Simulation summary

| crystal | symmetry | method | remark | result |
|---|---|---|---|---|
| La3Y2Bi3 | P6_3/mcm | r2SCAN+rVV10 | metallic, and in good metals electrons carry most of the heat | bulk over shear modulus 1.85; longitudinal sound speed 3.41 km/s; transverse sound speed 1.91 km/s; mean sound speed 2.13 km/s; Debye temperature 200 K; minimum lattice thermal conductivity 0.40 W/(m K) |
| CaLaMnFeO6 | Pc | r2SCAN+U | - | effective density of valence states at 300 K 6.1e+19 per cm³; distance to the next valence band of its spin 0.00 eV; distance to the valence top of the other spin 0.60 eV |